formula & space group & method & worst-axis resistivity scaling figure of merit ρ$_{0}$ × λ [×10⁻¹⁶ Ω m²] \\
\hline
CaAg$_{4}$Au$_{8}$ & No. 139 & r2SCAN & 16.6 \\
Sr6Ag5In & Immm & r2SCAN & 22.3 \\